compound, symmetry, system, theory, average magnitude of the spin magnetic moment in the Co atomic spheres (without 4f moments) [μB], average magnitude of the spin magnetic moment in the Ru atomic spheres (without 4f moments) [μB]
DyCo0.75Ru0.25Si, Pnma, random substitutional alloy, DFT (r2SCAN), 0.93, 0.06